When K3Na(SeS)(CO3) (#143) is calculated with r²SCAN, the theoretical band gap is 2.19 eV.
When TlAgF4 (#88) is calculated with HSE, the theoretical band gap is 0.79 eV.
We ran r2SCANh on Zn3CoO4 (#156) and found that its theoretical band gap is 1.34 eV.
When CuMg2InTe4 (I-42m) is calculated with HSE, the theoretical band gap is 1.75 eV.
We ran HSE on B46C13 (P1) and found that its theoretical band gap is 3.89 eV.
We ran HSE on 2H-tungsten telluride and found that its theoretical band gap is 1.24 eV. Experimentally, WTe2 (1T') has a band gap of 0.06 eV (monolayer, film, epitaxial, approximate, spin-orbit gap, STS and ARPES).
We ran r2SCAN+rVV10 on Hf3P2S3 (#12) (nonmagnetic calculation) and found that its theoretical band gap is 0.00 eV.
We ran HSE on HoOCl (holmium oxychloride) (#166) (remark: 4f levels left out) and found that its theoretical band gap is 5.87 eV.